Calculated properties

When Ga2AlP2As (Cm, monoclinic) is calculated with r²SCAN+D4 (remark: doubtful: it includes the strain energy of another functional's geometry), the formation energy is -0.56 eV atom⁻¹. We ran rVV10 on Zr3S4Te2 (P-3m1) (-1% biaxial strain in the (0001) plane) (remark: without LO-TO splitting) and found that its highest-frequency Γ mode without LO–TO splitting is 313 cm-1.